r2SCAN meta-GGA predicts that Bi1 Li1 Se2 [Fd-3m] has an electronic dielectric constant of 10.60.
r2SCAN meta-GGA gives Tl2Se3 (thallium(III) selenide) [C2/c] an electronic dielectric constant of 13.79.